Calculated properties

MnPd3Cu4 (Immm), (114) surface by r2SCAN meta-GGA → r²SCAN ΔE_ads(F) -0.69 eV
Y5Al2Te2 (Cmce, #64) by r²SCAN+rVV10 → theoretical density 5.13 g/cm^3, E_compound − E_competing phases -17 meV atom⁻¹, cohesive energy Ec 4.77 eV per atom, density of states at the Fermi level 0.51 per eV per atom
Au3SnP7 (P21/m, #11) by r²SCAN+rVV10 → formation energy -0.1 eV per atom
BiGa7Nb8O32 (P1), no spin by r²SCANh → calculated band-gap energy 4.0 eV
Al2S3 (Cc) by HSE06 hybrid DFT → calculated band-gap energy 3.5 eV [measured: Al2S3 (P61): band gap 4.1 eV]
tetragonal perovskite barium titanium oxide by r²SCAN+rVV10 → theoretical density 6.05 g/cm^3, E_compound − E_competing phases -47 meV atom⁻¹, cohesive energy Ec 6.63 eV per atom [measured: density 6.02 g/cm³ (tetragonal, calculated from crystal structure)]
Li2Ni3AlO6 (C2, #5) by r²SCAN+U → formation energy -1.9 eV per atom
Dy2Cu2Sn (P4/mbm), (201) surface by r2SCAN meta-GGA (remark: on (201), with the saddle 0.68 eV below the gas) → Ea(H2O(g) dissociative adsorption, r2SCAN) 0.00 eV
(211) AgPSe surface (Pnma, #62) by r2SCAN meta-GGA → WF 5.3 eV
MgZnSi2As4 (I-4) by HSE06 hybrid DFT → total magnetic moment per atom 0.0 μB/atom
(30-31) LaNi3Cu2 surface (P6/mmm, #191), no spin by DFT (PBEsol) → surface formation energy 1.8 J m-2
TaRhTe4 (Pmn21) by r²SCAN+rVV10 → total magnetic moment per atom 0.0 μB/atom